{"formula": "AlBeSr2", "sg": "R3m, #160", "xc": "r2SCAN+rVV10", "remark": "the magnetic order is undecided", "net magnetic moment [μB/atom]": 0.2}
{"formula": "W3SiC", "sg": "Cmcm, #63", "xc": "DFT (r2SCAN)", "net magnetic moment [μB/atom]": 0.0}
{"formula": "hexagonal ZnS", "xc": "hybrid DFT (HSE06)", "net magnetic moment [μB/atom]": 0.0}
{"formula": "CsRb3Se2H2I2", "sg": "R-3m, #166", "xc": "r2SCAN+rVV10", "net magnetic moment [μB/atom]": 0.0}
{"formula": "Al4HfC4", "sg": "P63mc, #186", "xc": "DFT (r2SCAN)", "net magnetic moment [μB/atom]": 0.0}
{"formula": "SiTeSe", "sg": "P21/c, #14", "xc": "optB86b-vdW", "net magnetic moment [μB/atom]": 0.0}
{"formula": "Ta3BiS6", "sg": "P6322, #182", "xc": "DFT (r2SCAN)", "net magnetic moment [μB/atom]": 0.0}
{"formula": "Co4PrCaP4", "sg": "P4/mmm, #123", "xc": "DFT (r2SCAN)", "remark": "4f moments left out", "net magnetic moment [μB/atom]": 0.3}
{"formula": "TiMgF6", "sg": "R-3, #148", "xc": "DFT (r2SCAN)", "net magnetic moment [μB/atom]": 0.0}
{"formula": "Cu4Si5S8", "sg": "I-4, #82", "xc": "hybrid DFT (HSE06)", "net magnetic moment [μB/atom]": 0.0}
{"formula": "Ti4MgN4", "sg": "I4/m, #87", "xc": "DFT (r2SCAN)", "net magnetic moment [μB/atom]": 0.0}
{"formula": "orthorhombic W3Lu2O12", "xc": "r2SCANh", "net magnetic moment [μB/atom]": 0.0}